SnGeSeTe, 2D sheet, uniaxial ΔL/L0 = +0.8% along the in-plane direction orthogonal to a shortest lattice vector by PBE+D3(BJ) (remark: doubtful) -> valence band maximum below the vacuum level 4.29 eV
Ru3Ir (No. 25), +4.5% biaxial (001) strain at constant perpendicular cell length by PET-OMat-S (machine-learned potential) -> strain energy Es 117.3 meV/atom, half-trace of the in-plane stress tensor (compression negative) 26.40 GPa
NaCoO2 (No. 59), uniaxial [001] strain of +2%, laterally clamped by DFT (PBE) -> net spin moment 0.50 μ_B/atom
TiRu3O8 (No. 12), uniaxially strained by -2% along [001] by DFT (LDA) -> mean density of states in a window of roughly ±0.4 eV centred on EF 0.692 states/eV per atom, strain energy Es 1.191 meV/atom, uniaxial stress σ (positive in tension) -1.767 GPa
ZrNbN2 (No. 166) by PET-OMat-S (machine-learned potential) -> mean atomic volume 11.5 Å^3/atom
KZnWNbO6 (F-43m) by PET-OMat-S (machine-learned potential) -> mean atomic volume 13.0 Å^3/atom
CdI2-type HfSe2 by PBE+D3(BJ) -> a 3.713 angstrom, lattice parameter c 6.082 angstrom, D_calc 7.692 g/cc, average nearest-neighbor distance 2.666 angstrom; vs experimental value: a = 3.748, c = 6.159 Å (octahedral coordination), density 7.46 g/cm³
In4PAs2Sb (No. 6), under biaxial strain of +1.5% in the (001) plane by DFT (LDA) -> theoretical band-gap energy 0.00 eV
MnCoNiPb (F-43m), on the lattice of MnCoNiSn by rVV10 -> net spin moment 1.23 μ_B/atom
CoNi3Si8 (Cmmm), -2% uniaxial strain along [001] by DFT (PBE) -> mean density of states in a window of roughly ±0.4 eV centred on EF 0.216 states/eV per atom, strain energy Es 3.209 meV/atom, uniaxial stress σ (positive in tension) -3.858 GPa
MgCu2SnTe4 (I-4), -1.5% uniaxial strain along [001] by SCAN -> strain energy Es 0.865 meV/atom, uniaxial stress σ (positive in tension) -0.552 GPa
CoCuAl2 (P4/mmm), at 6 GPa by PET-OMat-S (machine-learned potential) -> mean atomic volume 12.0 Å^3/atom